In3PAs2 [I-4m2] by PBEsol+D3(BJ) (remark: doubtful: it includes the strain energy of another functional's geometry) => energy relative to the C2221 ordering 1.728 meV atom⁻¹